When the Si–O complex, with Si substituting for Al and O sitting off-center in the Ni vacancy, in nickel monoaluminide (space group No. 221) (CsCl-type structure, 108-site supercell, pair separation 2.63 Å, ideal site separation 2.48 Å, 1 shared host neighbour(s), O coordinated by 3 Al and 1 Ni) is calculated with RPBE on rescaled r2SCAN geometries (remark: not checked against measurements; may include binding to the vacancy beside O), the binding energy (positive for attraction) is -0.187 eV.
When an O atom (bonded to 3 Ga; 2.90 Å from the defect) at interstitial H (charge -1; as a hydroxyl; nearest metals Ga at 2.4 Å, Ga at 2.5 Å, Ga at 2.6 Å, Ga at 3.0 Å and In at 3.1 Å) in amorphous In-Ga-Zn oxide (In:Ga:Zn = 1:4:1) is calculated with LAK on r2SCAN geometries (remark: such values missed their lab check; a learned potential made the glass; metals trap two of the electrons, and in HSE06 such forms are almost never as stable as charge +1), the C_Q (e²qQ/h) of ¹⁷O is 4.71 MHz.
We ran RPBE//rev-vdW-DF2 on the reaction MoCp(CO)2(NO)(g) + 4 H2(g) → Mo(s) + HCN(g) + 3 CO(g) + 3 CH4(g) (remark: this method missed its lab check, putting depositions too far uphill) and found that its ΔE_rxn (electronic) is -1.14 eV, its reaction free energy ΔG(T = 200 °C, pi = 1 bar for each gas) is -2.59 eV, its reaction free energy ΔG(T = 300 °C, pi = 1 bar for each gas) is -2.96 eV and its reaction free energy ΔG(T = 400 °C, pi = 1 bar for each gas) is -3.32 eV.
We ran PBEsol ΔSCF on HSE06 geometries on an O atom (bonded to 1 Ga at 1.82 Å, 1 Hf at 2.01 Å and 1 In at 2.19 Å; 2.2 Å from the defect's centre; 0.9 Å into the amorphous InGaZnO4 from the interface) at an O vacancy (charge 0; 0.9 Å into the amorphous InGaZnO4 from the interface) in a stack of HfO2 on InGaZnO4 (both amorphous) (remark: atoms' shifts narrowly missed their lab check; one small model of the interface) and found that its O 1s CLS vs. mean BE inside defect-free a-InGaZnO4 is -0.39 eV, its initial-state component of the O 1s binding-energy shift, referenced to the average peak position inside the pristine a-InGaZnO4 is -0.46 eV and its final-state contribution to the O 1s core-level shift relative to the mean line inside defect-free amorphous InGaZnO4 is 0.07 eV.